Calculated properties

At the DFT (r2SCAN) level, CaLu3BiSi3O13 (space group P-3) shows a formation energy per atom of -3.22 eV/atom.
According to r²SCAN+rVV10, orthorhombic BeSnAs2 (space group Pna21) has an average volume per atom of 22.0 A^3/atom.
At the r²SCAN+rVV10 level, LaSiTe3 (space group R-3) shows a ρ_calc of 5.08 g/cm³, an E_compound − E_competing phases of 100 meV per atom and an E_coh of 4.23 eV/atom.
According to r²SCAN+rVV10, rhombohedral KBaPdTaO6 (space group R3m) has a formation energy per atom of -2.35 eV/atom.
According to DFT (r2SCAN), tetragonal BaThRe4Si4C2 (space group P4/mmm) has an average volume per atom of 16.2 A^3/atom.
At the DFT (r2SCAN) level, tetragonal LuV31C31H (space group I4mm) shows a bulk elastic modulus of 298 GPa.
At the DFT (r2SCAN) level, monoclinic Hf2Ta2C3 (space group C2/m) shows a net spin moment of 0.00 μB per atom.
At the DFT (r2SCAN) level, triclinic Na2Ti2SbO3(PO4)3 (space group P-1) shows a shear modulus of 55 GPa and a modulus of elasticity of 139 GPa.